PBEsol predicts that polar orthorhombic HfO2 containing Si on 6.25% of cation sites and uncompensated V_O on 1.56% of O sites (stress-free cell, one SQS of composition Hf30Si2O63, uniform +P to -P reversal, polar ↔ spacer layers) (remark: not checked against measurements; another path to the same state is lower) has a ΔEsw (switching barrier) of 63.5 meV per formula unit.